Calculated properties

At the PBEsol+D3(BJ) level, Ag6GaZn (P4/mmm) shows a volume per atom of 15.5 Å3/atom.
At the r²SCAN level, Ga2Hg2Sr (P4/nmm) ((110)-plane biaxial strain: +2%) (remark: doubtful) shows an average DOS within approximately ±0.2 eV of the Fermi level of 0.330 states/eV per atom.
At the SevenNet-l3i5 (machine-learned potential) level, Ni7V (P-6m2) shows a formation energy from the elements of -0.15 eV per atom.
At the HSE06 level, NaLaIn2Cl6 (R3) shows a calculated band-gap energy of 4.71 eV.
According to PET-OMat-S (machine-learned potential), CHf2Tl (P63/mmc) has a formation energy from the elements of -0.65 eV per atom.
According to GGA-PBEsol, BiLiO3 (R3c) (remark: doubtful) has a low-frequency dielectric constant of 18.1.
According to HSE06, Ge6Se5Te (C2/m) has a calculated band-gap energy of 0.26 eV.
At the GGA-PBEsol level, La2Pd2O7 (Fd-3m) shows a formation energy from the elements of -1.90 eV per atom.